Calculated properties

compound; space group; functional; remark; mixing enthalpy with respect to R-3 CaSnO3 and R-3 CdSnO3 [meV atom⁻¹]
CaCdSn2O6; R3, No. 146; HSEsol; doubtful: it includes the strain energy of another functional's geometry; -5.546